Simulation summary

When B2NAs (P-6m2) is calculated with rev-vdW-DF2, the formation energy is 0.7 eV/atom. When cubic iridium indium arsenide IrInAs (F-43m, No. 216) is calculated with DFT (LDA), the formation energy is -0.1 eV/atom.